{"formula": "gallium zinc oxide (amorphous, 5 Ga per 1 Zn)", "case": "Ga atom (bonded to 4 O; 2.55 Å from the defect) at interstitial H (charge -1; as a hydroxyl; nearest metals Zn at 2.5 Å, Ga at 2.5 Å, Ga at 2.6 Å, Ga at 2.6 Å and Ga at 2.8 Å)", "xc": "LAK on r2SCAN geometries", "remark": "such values missed their lab check; a learned potential made the glass; metals trap two of the electrons; the sign means little, as η is near 1", "⁷¹Ga quadrupolar coupling constant C_Q [MHz]": -8.2}
{"formula": "In-Ga-Zn oxide (amorphous, 1:4:1 metal atomic ratio)", "case": "Ga atom (bonded to 4 O at 1.82 to 1.88 Å) (the lower in coupling of 2 such), quenched structure 7, no defects", "xc": "r²SCAN", "remark": "such values missed their lab check; a learned potential made the glass; the sign means little, as η is near 1", "⁷¹Ga quadrupolar coupling constant C_Q [MHz]": 14.5, "quadrupolar asymmetry parameter ηQ": 0.93}
{"formula": "indium gallium oxide (amorphous, 1 In per 2 Ga)", "case": "Ga atom (bonded to 4 O at 1.82 to 1.87 Å), quenched structure 4, no defects", "xc": "r²SCAN", "remark": "such values missed their lab check; a learned potential made the glass", "⁷¹Ga quadrupolar coupling constant C_Q [MHz]": -19.0, "quadrupolar asymmetry parameter ηQ": 0.88}
{"formula": "In-Ga-Zn oxide (amorphous, 10:1:1 metal atomic ratio)", "case": "Ga atom (bonded to 4 O; to 5 O without the defect; 3.58 Å from the defect) at interstitial H (charge -1; as H on metal; nearest metals In at 1.8 Å, Zn at 2.2 Å, In at 2.8 Å, In at 3.2 Å and In at 3.2 Å)", "xc": "HSE06 on r2SCAN geometries", "remark": "such values missed their lab check; a learned potential made the glass; usually not the lowest form at this charge; includes a lasting rearrangement of the glass", "⁷¹Ga quadrupolar coupling constant C_Q [MHz]": 22.3}
{"formula": "In-Ga-Zn oxide (amorphous, 3:2:1 metal atomic ratio)", "case": "Ga atom (bonded to 4 O; 3.30 Å from the defect) at interstitial H (charge -1; as a hydroxyl; nearest metals Ga at 2.6 Å, Ga at 2.6 Å, In at 2.6 Å, Ga at 2.6 Å and In at 2.7 Å)", "xc": "LAK on r2SCAN geometries", "remark": "such values missed their lab check; a learned potential made the glass; it may ionize in a larger cell; metals trap two of the electrons, and in HSE06 such forms are almost never as stable as charge +1", "⁷¹Ga quadrupolar coupling constant C_Q [MHz]": -19.7}
{"formula": "In-Ga-Zn oxide (amorphous, 1:3:6 metal atomic ratio)", "case": "Ga atom (bonded to 4 O; 3.42 Å from the defect) at an O vacancy (charge +2; the missing O was bonded to 1 Ga and 3 Zn; nearest metals Ga at 2.0 Å, Zn at 2.1 Å, Zn at 2.7 Å, Zn at 2.8 Å and Ga at 3.4 Å)", "xc": "r²SCAN", "remark": "such values missed their lab check; a learned potential made the glass", "⁷¹Ga quadrupolar coupling constant C_Q [MHz]": -12.1, "quadrupolar asymmetry parameter ηQ": 0.42}
{"formula": "indium gallium oxide (amorphous, 2 In per 1 Ga)", "case": "Ga atom (bonded to 4 O; 2.85 Å from the defect) at interstitial H (charge +1; as a hydroxyl; nearest metals Ga at 2.4 Å, In at 2.6 Å, Ga at 2.8 Å, Ga at 2.9 Å and In at 3.0 Å)", "xc": "HSE06 on r2SCAN geometries", "remark": "such values missed their lab check; a learned potential made the glass", "⁷¹Ga quadrupolar coupling constant C_Q [MHz]": -18.0}
{"formula": "In-Ga-Zn oxide (amorphous, 1:2:1 metal atomic ratio)", "case": "Ga atom (bonded to 5 O; 2.60 Å from the defect) at an O vacancy (charge +2; the missing O was bonded to 1 In and 3 Ga; nearest metals In at 2.0 Å, Ga at 2.3 Å, Ga at 2.3 Å, Ga at 2.6 Å and Ga at 3.4 Å)", "xc": "HSE06 on r2SCAN geometries", "remark": "such values missed their lab check; a learned potential made the glass; includes a lasting rearrangement of the glass", "⁷¹Ga quadrupolar coupling constant C_Q [MHz]": 19.6}